Simulation summary

rev-vdW-DF2 gives the band of the Si-N stretch of NH2 bonded to Si (3 modes per cell) at the reacting site after the step N-H* + MoO2Cl2 → N-MoO2Cl* + HCl on fully passivated Si(100)-2×1 with one NH2 on each dimer atom along one side of the row and one H on each along the other (slab model with a cell area of 1.2 nm²) (remark: the product may have lower forms) an average length of the stretching bonds of 1.759 Å.
r2SCAN on HSE06 geometries gives a Zn-for-Ga substitution neighboring a Mn-for-Ga substitution (Zn_Ga–Mn_Ga) in wurtzite GaN (charge +1, spin 1, about Cs symmetry, nucleus: Mn with 4 N at 1.75 to 1.83 Å, part of the defect and with the most spin) (remark: transition-metal guests' couplings missed their lab check; the orbital term is left out, and may be large) an isotropic hyperfine constant a of ⁵⁵Mn of -58.2 MHz and a ⁵⁵Mn dipolar HFC constant (A∥ − A_iso)/2 of -12.8 MHz.
PBE0-D3(BJ)/SMD//B3LYP-D4 with no outer waters predicts that the aqueous conversion of [Zr(C6H5O3)(OH)3(H2O)] (distorted octahedral, singlet, ligand bound by 1 carbonyl O and 1 phenolic O) to [Zr(C6H5O3)(OH)3(H2O)2] (pentagonal bipyramidal, singlet, ligand bound by 1 carbonyl O and 1 phenolic O) (balanced by liquid water; ligand, in any protonation state: maltolate) (remark: not checked against measurements) has a standard Gibbs energy difference (products − reactants) at 25 °C of 31.3 kJ mol⁻¹.
HISS predicts that interstitial C in C [Fd-3m] (net spin 0 μB at charge 0 and 1 μB at charge -1) (remark: the spin is unsure; may be a broken-symmetry spin state; such values missed their lab check) has a vertical PL energy, conduction band electron captured by the defect at q = 0 of 1.16 eV, a vertical optical ionization energy, electron to the conduction band, initial charge state -1 of 1.28 eV, a vertical optical emission energy, defect to valence band, charge -1 before capture of 4.74 eV and a vertical hole photoionization energy of the defect in charge state 0 of 4.86 eV.